Ta2VMo3 [P4/mmm], (101) surface, 9.0 Å film
functional: BEEF-vdW
work function: 3.98 eV

tetragonal YNi₂Al₂ [I4/mmm], (100) surface plane, slab thickness = 6.0 Å
functional: DFT (r2SCAN)
average nearest-neighbor distance: 2.449 Å
separation of the film's two opposite outermost atomic planes: 4.261 Å
shortest interatomic distance: 2.244 Å

orthorhombic Hf₂ZrNi₃Ga₃ [Amm2]
functional: DFT (PBEsol)
formation enthalpy: -0.69 eV/atom

Mg3PtPd2 [P4/mmm], Li substituting for Pd, 25% Li
functional: MVS
average DOS within approximately ±0.4 eV of the Fermi level: 0.345 states/eV per atom